Simulation summary

Compound & Symmetry & Theory & net magnetization [μB per atom] \\
\hline
KLaV$_2$O$_6$ & P4/mmm & DFT (r2SCAN) & 0.20 \\